DFT results

Compound & Space group & System & Theory & Remark & Surface energy [J/m²] \\
\hline
Ti4AlGe7 & I-4m2 & (001) surface & GGA-PBEsol & - & 1.39 \\
(103) AgCuHgSnS$_{4}$ surface & I-4 & - & r²SCAN & - & 0.43 \\
(110) ordered Ga$_{0.75}$Al$_{0.25}$Sb surface & P-43m & - & r2SCAN+rVV10 & - & 0.71 \\
(102) Ta$_{2}$Cu surface & I4/mmm & - & r²SCAN & - & 2.50 \\
Ra4HfO6 & R-3c & (12-32) surface & r²SCAN & - & 0.70 \\
(11-26) CaMgFe$_{2}$Ti$_{2}$(PO$_{4}$)$_{6}$ surface & R3 & - & r2SCAN+U & perhaps lowered by a distortion & 0.81 \\
(001) Ag$_{8}$PdGa$_{7}$O$_{16}$ surface & C2/m & - & r²SCAN & - & 1.38 \\
ludwigite-type Ni$_{2}$CrO$_{2}$(BO$_{3}$) & - & (201) surface plane & r2SCAN+U & - & 1.37 \\
LiGdS2 & R-3m & (0001) surface & r²SCAN & may be polar & 1.21 \\
FeCo3Al2 & P4/mmm & (103) surface & RPBE & - & 2.03 \\
(010) Ba$_{2}$Al$_{3}$Si surface & Pmm2 & - & r²SCAN & - & 0.85 \\
In32BP31 & P-43m & (311) surface & r2SCAN+rVV10 & - & 0.98 \\
(100) TiV$_{2}$Mo surface & Immm & - & r2SCAN+rVV10 & - & 2.75 \\
Be8Sn7SiAs16 & I-4 & (105) surface & r²SCAN & may be polar & 0.92 \\
(021) BaIrO$_{3}$ surface & C2/c & - & r²SCAN & - & 0.88 \\
In2Sn5Bi2 & C2/m & (60-1) surface & RPBE & - & 0.16 \\
(210) Ba$_{2}$CuO$_{2}$I surface & P2$_{1}$/m & - & r2SCAN+rVV10 & - & 0.45 \\
Y(TeO3)F & P21/m & (100) surface & r²SCAN & - & 0.47 \\
(210) Zr$_{4}$Pt$_{2}$N surface & Fd-3m & - & r²SCAN & - & 2.20 \\
(111) PrEuRuH$_{6}$ surface & F-43m & - & r²SCAN & - & 0.71 \\
(01-15) Sc$_{3}$N$_{2}$ surface & R-3m & - & r²SCAN & - & 1.32 \\
(211) eta-carbide-type Ti$_{3}$Zn$_{3}$O surface & - & - & GGA-PBEsol & - & 1.93 \\
(102) Sr$_{5}$Ge$_{3}$ surface & I4/mcm & - & r2SCAN+rVV10 & - & 0.76 \\
Na2CuTaSe4 & P-42m & (210) surface & r²SCAN & perhaps lowered by a distortion & 0.24 \\
(310) Ca$_{3}$SbBr$_{3}$ surface & Pm-3m & - & r2SCAN+rVV10 & - & 0.55 \\
SrCaSi3 & Cmcm & (101) surface & LDA & - & 0.82 \\
Nb2VC2 & C2/c & (11-1) surface & r²SCAN & - & 2.35 \\
WReB & Fmmm & (103) surface & r²SCAN & - & 3.17 \\
(011) NdMg$_{5}$Ni surface & Cmcm & ISPIN = 1 & GGA-PBEsol & - & 1.01 \\
ScAuGe & P63mc & (20-23) surface & r²SCAN & - & 1.35 \\
(0001) In$_{2}$TeSe$_{2}$ surface & R-3m & - & r²SCAN & - & 0.04 \\
(0001) Li$_{3}$Mg$_{5}$PbBi$_{3}$ surface & R3m & - & r²SCAN & may be polar & 0.41 \\